r²SCAN run on AgCdGaTe3 (010) surface (space group Cm), 8.9 Å film finished: calculated smallest direct gap = 1.719 eV
HSE run on MgGa2 (space group I4/mmm), In(Mg) center, 1 in 9 finished: density of states within about 0.4 eV of the Fermi level = 0.357 states/eV per atom
r²SCAN+rVV10 run on Hf3Co2Ni4Si6 (space group C2/m), V(Si) (q = 0) center (site 3 of 3), 45-atom cell, from the pure elements (remark: doubtful: it includes the strain energy of another functional's geometry) finished: formation energy = 3.07 eV
HSE03 run on La3ScZn4 (110) surface (space group P4/mmm), 9.8 Å film finished: calculated band gap = 0.00 eV
GGA-PBEsol run on cubic magnesium peroxide, P(Mg) center, 1 in 8 (remark: doubtful: two programs disagree under PBEsol) finished: substitution energy = 4.37 eV
HSE run on La2YPt4Ga3 (space group C222), Ga(Pt) (q = 0) center (site 3 of 3), 30-atom cell finished: density of states within about 0.4 eV of the Fermi level = 0.483 states/eV per atom
optB86b-vdW run on SiSn (space group Fmmm), neutral Li interstitial, 48-atom cell finished: density of states within about 0.4 eV of the Fermi level = 0.198 states/eV per atom
r²SCAN+SOC run on Sr7In3O2 (space group P2/m), Bi substituting for In (next to 2 In and 10 Sr), 1 in 6 (remark: doubtful: it includes the strain energy of another functional's geometry) finished: substitution energy = -0.69 eV
r²SCAN+D3(BJ) run on Zr3S4Se2 (space group P-3m1) finished: lattice constant a = 3.708 Å, lattice constant c = 17.88 Å
BEEF-vdW run on Y2Pt3CuGe4 (space group C222) (remark: doubtful: it relaxed to a cell whose proportions differ from the given one's by over 8%) finished: density of states within about 0.4 eV of the Fermi level = 0.469 states/eV per atom
MACE-MPA-0 (machine-learned potential) run on PbTe2 (space group Pnnm) finished: volume = 40.0 Å³ per atom
r²SCAN run on Cd5Zn3S8 (space group P3m1), Ag substituting for Cd (site 2 of 5), 1 in 15 finished: calculated widest gap near the Fermi level = 1.490 eV, calculated gap between filled and empty levels = 0.000 eV
r²SCAN-L run on Hf2TaSe6 (space group C2/m), atomically thin sheet, 1 layer (remark: doubtful: it includes the strain energy of another functional's geometry) finished: formation energy = -1.23 eV per atom
HSE run on Hf2TiSi2 (space group P4/mbm), neutral Ti vacancy, 30-atom cell, from the pure elements (remark: doubtful: it includes the strain energy of another functional's geometry) finished: formation energy = 3.31 eV
DD-RSH-CAM run on RbNa2AuO2 (space group Pnnm) finished: calculated widest gap near the Fermi level = 5.226 eV, calculated gap between filled and empty levels = 5.226 eV
r²SCAN+D3(BJ)-ATM+SOC run on La8As4PSe3 (space group R-3m), Sr(La) center (next to 3 As and 3 Se), 1 in 16 (remark: doubtful: it includes the strain energy of another functional's geometry) finished: substitution energy = 0.29 eV